Computed values

Calculations on Mg3ZnSe4 (P-43m) with r2SCANh yield a calculated least direct gap of 3.37 eV, a calculated band gap with spin-orbit coupling of 3.24 eV, a density of 3.72 g/cm³ and an energy above competing phases of 16 meV/atom.
Calculations on Al₂BiAs (aluminum bismuth arsenide) (I4̄2d, tetragonal) with HSE06+D3 yield a volume of 25.9 Å³ per atom.
Calculations on Bi2MgSnO6 (R3) with r2SCAN+rVV10 yield a bulk modulus of 104 GPa.
With r2SCAN, with independent particles, we obtain for UNiGe (uranium nickel germanide) (Pnma, orthorhombic) a film's extinction coefficient k at 365 nm of 2.46 and a film's refractive index n at 365 nm of 2.76.
With r2SCAN, we obtain for a (001)-oriented surface of Cu₅Ag₂ intermetallic (I4/mmm, tetragonal) a work function of 4.26 eV.
With r2SCAN, we obtain for a (101̄0)-oriented surface of Ba₄ZrO₆ (barium zirconium oxide) (R3̄c, rhombohedral) a surface energy of 0.76 J/m².
With r2SCAN, we obtain for CrMnSb2 (P-3m1) a volume of 21.7 Å³ per atom.
Calculations on SrCu3Ti4O12 (Im-3) with r2SCAN+U yield a magnetic moment of 0.00 μB per atom.
Calculations on ZrOTe (P4/nmm, tetragonal) with HSE06 yield a volume of 21.0 Å³ per atom.
With r2SCAN+rVV10, we obtain for PbB4O7 (Pmn21) a density of 5.91 g/cm³, an energy above competing phases of -70 meV/atom and a cohesive energy of 6.50 eV/atom. Experiment gives PbB4O7 (Pmn21) a density of 5.85 g/cm³.
Calculations on the (170) surface of PrIrIn2 (Cmcm) with r2SCAN yield a surface energy of 0.99 J/m².
With PBEsol, we obtain for Ba3Au2Sn3 (Cmcm) a magnetic moment of 0.00 μB per atom.
With r2SCAN, we obtain for Au₂TiAl intermetallic (Fm3̄m, cubic) a magnetic moment of 0.00 μB per atom.
With Meep, on r2SCAN, we obtain for Y₂Cu₂Hg intermetallic (Cmmm, orthorhombic) a wire-grid extinction ratio at 365 nm of 24.5 dB and a wire-grid transmittance at 365 nm of 65 %.
Calculations on La₂SbO (P4/nmm, tetragonal) with the bands' velocities (r2SCAN, with PBEsol's spin-orbit correction) yield a plasma energy in r2SCAN, with any correction for spin-orbit coupling of 3.21 eV.
Calculations on the (105) surface of Fe2Co3 (I4/mmm) with r2SCAN yield a work function of 4.88 eV.
Calculations on ScTaOs₂ intermetallic (Fm3̄m, cubic) with r2SCAN yield a density of 15.68 g/cm³, an energy above competing phases of -92 meV/atom, a cohesive energy of 7.66 eV/atom and a states at Fermi level of 0.09 per eV per atom.
Calculations on ZnInAsSe (R3m, rhombohedral) with r2SCAN+rVV10 yield a lattice thermal conductivity along a at 300 K by the Boltzmann equation in r2SCAN of 9.79 W/(m K), a lattice thermal conductivity along b at 300 K by the Boltzmann equation in r2SCAN of 9.79 W/(m K), a lattice thermal conductivity along c at 300 K by the Boltzmann equation in r2SCAN of 10.60 W/(m K), a free path beyond which half of the heat is carried at 300 K by the Boltzmann equation in r2SCAN of 105.4 nm, a mean lattice thermal conductivity with one isotope of each element at 300 K by the Boltzmann equation in r2SCAN of 10.19 W/(m K) and a share of the heat-carrying phonons' scattering that is by four-phonon collisions at 300 K by the Boltzmann equation in r2SCAN of 16.4 %.
With r2SCAN, we obtain for Ba2Ta15O32 (R-3) a formation energy of -3.01 eV per atom.
With r2SCAN, we obtain for MgAl₂SiN₄ (I4̄2m, tetragonal) a calculated least direct gap of 4.03 eV.
Calculations on MnSbO4 (P21/c) with r2SCAN yield a volume of 10.9 Å³ per atom.
With r2SCAN+rVV10, we obtain for AgCuHgSiS₄ (Pc, monoclinic) a volume of 20.4 Å³ per atom.
Calculations on NdAl₂Ge₂ (neodymium aluminum germanide) (P3̄m1, trigonal) with vdW-DF-cx yield a formation energy of -0.48 eV per atom.
With r2SCAN+rVV10, we obtain for Ag₅Cl₇ (silver chloride) (P1̄, triclinic) a formation energy of -0.65 eV per atom.
Calculations on TiTa₂Mo intermetallic (F4̄3m, cubic) with r2SCAN+rVV10 yield a formation energy of 0.01 eV per atom.
With G0W0@r2SCAN, we obtain for ordered Mg₀.₇₅Hg₀.₂₅Te (I4̄2m, tetragonal) a calculated band gap by G0W0 to which the spectrum is moved of 2.81 eV and a calculated band gap by G0W0 of 2.81 eV.
With r2SCAN+U, we obtain for Fe₅SiO₈ (P2₁/c, monoclinic) a largest atomic moment of 3.88 μB, a magnetisation of 0.00 T and a lead of parallel spins over the best other order of -111 meV per magnetic atom.
Calculations on NaGe₂Te₃ (C2/m, monoclinic) (temperature: 300) with Boltzmann equation in PET-MAD, on a structure that the potential relaxed and DFT didn't yield a mean lattice thermal conductivity at 300 K by the Boltzmann equation in a learned potential of 0.65 W/(m K), a lattice thermal conductivity in its best direction at 300 K by the Boltzmann equation in a learned potential of 0.81 W/(m K), a lattice thermal conductivity in its worst direction at 300 K by the Boltzmann equation in a learned potential of 0.37 W/(m K), a ratio of the best direction's lattice thermal conductivity to the worst's at 300 K by the Boltzmann equation in a learned potential of 2.19, a mean lattice thermal conductivity with one isotope of each element at 300 K by the Boltzmann equation in a learned potential of 0.65 W/(m K) and a mean width of the phonons, as a share of their frequency, at 300 K by the Boltzmann equation in a learned potential of 5.97 %.
Calculations on Ir₂Si (iridium silicide) (Pnma, orthorhombic) with r2SCAN yield a density of 16.98 g/cm³, an energy above competing phases of 75 meV/atom, a cohesive energy of 6.80 eV/atom and a states at Fermi level of 0.45 per eV per atom. Measurements on it find a density of 17.066 g/cm³ (X-ray).
With PBEsol, with HSE06's band energies, we obtain for chalcopyrite NaPN₂ (I4̄2d, tetragonal) an acoustic phonons' share of the holes' resistance, to the nearest 5% of 20 %, a momentum relaxation time of holes of 6 fs, a hole mobility along c, where the crystal is tetragonal, trigonal or hexagonal of 5 cm²/(V s), a hole mobility from full matrix elements, along the best axis of 5 cm²/(V s), a size of the Seebeck coefficient with 10¹⁸ holes per cm³, by that model of 720 μV/K and a holes' density-of-states mass on HSE06's bands of 7.07 mₑ.
Calculations on Ga₃PSe₃ (Pmn2₁, orthorhombic) with HSE06 with spin-orbit coupling where it matters, at 300 K yield a density-of-states mass of the holes in HSE06 of 1.72 mₑ and a density-of-states mass of the electrons in HSE06 of 0.18 mₑ.
With DD-r2SCANH with spin-orbit coupling, we obtain for Cu₄TiTe₄ (copper titanium telluride) (P4̄3m, cubic) an excess of the least direct gap over the band gap by DD-r2SCANH of 0.14 eV.